| compound | system | theory | remark | result |
|---|---|---|---|---|
| Ag-doped Ta(110) (one substitutional dopant, site 4.6 Å below the surface) | - | r2SCAN+rVV10 on rescaled rev-vdW-DF2 geometries | the same calculation in rev-vdW-DF2 missed its lab check on pure metals | Ag_Ta defect formation energy with chemical potentials from solid Ag and solid Ta 0.75 eV |
| Sb_Al in Al$_3$Ta(110) (Al termination, depth 5.3 Å) | - | r2SCAN+rVV10 on rescaled rev-vdW-DF2 geometries | the same calculation in rev-vdW-DF2 missed its lab check on pure metals | formation energy of substitutional Sb at the Al site relative to SbH$_3$(g) − 3/2 H$_2$(g) and Al(s) 0.13 eV |
| F substituting for one Si atom at a depth of 3.0 Å in Co/Si-terminated CoSi(100) | F shifts off the site during geometry optimization | rev-vdW-DF2 | this method missed its lab check on pure metals; the clean slab may be magnetic | substitution energy of F for Si (F referenced to gas-phase HF minus ½ H$_2$, Si to solid Si) 4.06 eV |
| Ir on Ta's site in amorphous Ir45Ta55 | mean over sites | PBEsol on r2SCAN geometries | not checked against measurements; a learned potential made the glass; only 2 sites gave a value | substitution energy relative to bulk Ir and bulk Ta -0.56 eV |
| single Cu-for-Ir substitution in the uppermost atomic plane of Ir(111) | - | r2SCAN+rVV10 on rescaled rev-vdW-DF2 geometries | the same calculation in rev-vdW-DF2 missed its lab check on pure metals | Cu_Ir defect formation energy with chemical potentials from solid Cu and solid Ir 0.07 eV; segregation energy relative to the equivalent site 4.4 Å below the surface (negative if this site is favored) -0.54 eV |
| single Ti-for-Rh substitution in the uppermost atomic plane of Rh(110) | - | r2SCAN+rVV10 on rescaled rev-vdW-DF2 geometries | the same calculation in rev-vdW-DF2 missed its lab check on pure metals | Ti_Rh defect formation energy with chemical potentials from solid Ti and solid Rh -2.62 eV; segregation energy relative to the equivalent site 5.2 Å below the surface (negative if this site is favored) 0.03 eV |
| C in place of one Si atom 6.1 Å below the Si-terminated CoSi2(111) surface | - | r2SCAN+rVV10 on rescaled rev-vdW-DF2 geometries | the same calculation in rev-vdW-DF2 missed its lab check on pure metals; the thin clean slab is slightly more stable with its upper planes slid; a whole plane shifted sideways, so it may depend on the slab's size | substitution energy E$_{subst}$ with CH$_4$ gas minus 2 H$_2$ as the C source and solid Si as the Si sink 4.51 eV |
| N_Si in NiSi$_2$(111) (Si termination, depth 1.4 Å) | N shifts off the site during geometry optimization | r2SCAN+rVV10 on rescaled rev-vdW-DF2 geometries | the same calculation in rev-vdW-DF2 missed its lab check on pure metals; metastable, as a structure with a displaced host atom lies lower | formation energy of substitutional N at the Si site relative to NH$_3$(g) − 3/2 H$_2$(g) and Si(s) 3.41 eV; segregation energy relative to the equivalent site 4.6 Å below the surface (negative if this site is favored) 0.09 eV |
| Hf in place of one Si atom in the top plane of the Ni/Si-terminated NiSi(111) surface | axes b < a < c | BEEF-vdW on rescaled rev-vdW-DF2 geometries | the same calculation in rev-vdW-DF2 missed its lab check on pure metals | Hf_Si defect formation energy with chemical potentials from solid Hf and solid Si 0.06 eV; segregation energy relative to the equivalent site 4.9 Å below the surface (negative if this site is favored) -0.37 eV |
| Zn-doped Ru(10-10) (one substitutional dopant, site 4.6 Å below the surface) | - | r2SCAN+rVV10 on rescaled rev-vdW-DF2 geometries | the same calculation in rev-vdW-DF2 missed its lab check on pure metals | Zn_Ru defect formation energy with chemical potentials from solid Zn and solid Ru 0.43 eV |
| substitutional S at the Cu site 1.0 Å below the Al-terminated θ-CuAl$_2$(001) surface | S shifts off the site during geometry optimization | RPBE on rescaled rev-vdW-DF2 geometries | the same calculation in rev-vdW-DF2 missed its lab check on pure metals | E$_f$(S_Cu) referenced to H$_2$S(g) − H$_2$(g) and solid Cu -0.63 eV |
| Sn-doped Pt(111) (one substitutional dopant, site 4.6 Å below the surface) | - | RPBE on rescaled rev-vdW-DF2 geometries | the same calculation in rev-vdW-DF2 missed its lab check on pure metals | impurity formation energy E$_{form}$ for Sn in place of Pt, relative to the elemental solids α-Sn and Pt -1.24 eV |
| Pt-doped Cu(100) (one substitutional dopant, site 5.4 Å below the surface) | - | RPBE on rescaled rev-vdW-DF2 geometries | the same calculation in rev-vdW-DF2 missed its lab check on pure metals | Pt_Cu defect formation energy with chemical potentials from solid Pt and solid Cu -0.61 eV |
| N in place of one Si atom in the top plane of the Si-terminated MnP-type RhSi(011) surface | nitrogen atom shifts off its nominal site on relaxing, crystal axes b < a < c | r2SCAN+rVV10 on rescaled rev-vdW-DF2 geometries | the same calculation in rev-vdW-DF2 missed its lab check on pure metals; metastable, as the impurity lies lower away from the site | formation energy of substitutional N at the Si site relative to NH$_3$(g) − 3/2 H$_2$(g) and Si(s) 3.92 eV; segregation energy relative to the equivalent site 4.2 Å below the surface (negative if this site is favored) -0.89 eV |
| single Zn-for-Si substitution in the terminating Si plane of PtSi(011) | indexed with b < a < c | rev-vdW-DF2 | this method missed its lab check on pure metals | Zn_Si defect formation energy with chemical potentials from solid Zn and solid Si -0.13 eV; segregation energy relative to the equivalent site 5.1 Å below the surface (negative if this site is favored) -0.05 eV |
| single Sn-for-Pd substitution in the uppermost atomic plane of Pd(111) | - | RPBE on rescaled rev-vdW-DF2 geometries | the same calculation in rev-vdW-DF2 missed its lab check on pure metals | impurity formation energy E$_{form}$ for Sn in place of Pd, relative to the elemental solids α-Sn and Pd -2.42 eV; segregation energy relative to the equivalent site 4.5 Å below the surface (negative if this site is favored) -0.27 eV |
| Nb-doped Mo(110) (one substitutional dopant, site 2.1 Å below the surface) | - | BEEF-vdW on rescaled rev-vdW-DF2 geometries | the same calculation in rev-vdW-DF2 missed its lab check on pure metals | Nb_Mo defect formation energy with chemical potentials from solid Nb and solid Mo -0.38 eV; segregation energy relative to the equivalent site 4.4 Å below the surface (negative if this site is favored) 0.02 eV |
| P-doped W(110) (one substitutional dopant, site 2.2 Å below the surface) | - | r2SCAN+rVV10 on rescaled rev-vdW-DF2 geometries | the same calculation in rev-vdW-DF2 missed its lab check on pure metals | formation energy of substitutional P at the W site relative to PH$_3$(g) − 3/2 H$_2$(g) and W(s) 1.52 eV; segregation energy relative to the equivalent site 4.4 Å below the surface (negative if this site is favored) 0.17 eV |
| N in place of one Al atom in the top plane of the Al/Sc-terminated Al3Sc(111) surface | N relaxes off the site | BEEF-vdW on rescaled rev-vdW-DF2 geometries | the same calculation in rev-vdW-DF2 missed its lab check on pure metals | formation energy of substitutional N at the Al site relative to NH$_3$(g) − 3/2 H$_2$(g) and Al(s) 0.52 eV; segregation energy relative to the equivalent site 4.9 Å below the surface (negative if this site is favored) -0.63 eV |
| I in place of one Si atom in the top plane of the Si-terminated Mo3Si(110) surface | - | rev-vdW-DF2 | this method missed its lab check on pure metals | substitution energy of I for Si (I referenced to gas-phase HI minus ½ H$_2$, Si to solid Si) -0.30 eV; segregation energy relative to the equivalent site 3.2 Å below the surface (negative if this site is favored) -4.91 eV |
| Al in place of one Zr atom 1.1 Å below the Si-terminated ZrSi2(021) surface | axes c < a < b | rev-vdW-DF2 | this method missed its lab check on pure metals | Al_Zr defect formation energy with chemical potentials from solid Al and solid Zr 2.64 eV |
| Ge substituting for one Co atom at a depth of 2.1 Å in Al/Co-terminated CoAl(110) | - | rev-vdW-DF2 | this method missed its lab check on pure metals; metastable, as a structure with a displaced host atom lies over 1 eV lower | incorporation energy of Ge in place of Co with respect to crystalline Ge and ferromagnetic crystalline Co 1.66 eV; segregation energy relative to the equivalent site 4.1 Å below the surface (negative if this site is favored) -1.04 eV |
| N in place of one Ti atom 0.2 Å below the TiN(100) surface | N shifts off the site during geometry optimization | rev-vdW-DF2 | this method missed its lab check on pure metals; metastable, as the impurity lies over 1 eV lower away from the site | formation energy of substitutional N at the Ti site relative to NH$_3$(g) − 3/2 H$_2$(g) and Ti(s) 6.89 eV |
| P_Si in NbSi$_2$(10-12) (Si termination, depth 0.4 Å) | - | BEEF-vdW on rescaled rev-vdW-DF2 geometries | the same calculation in rev-vdW-DF2 missed its lab check on pure metals | formation energy of substitutional P at the Si site relative to PH$_3$(g) − 3/2 H$_2$(g) and Si(s) -1.06 eV; segregation energy relative to the equivalent site 4.1 Å below the surface (negative if this site is favored) -0.72 eV |